First-principles data

1. Cd3 In1 (Pm-3m): r2SCAN+rVV10 maximum plasma frequency over all directions 9.67 eV, difference between the maximum and minimum plasma frequencies 0.00 eV
2. copper ditelluride (CuTe2) (P-3m1): r2SCAN+rVV10, from the Fermi surface direction-averaged plasma frequency 7.47 eV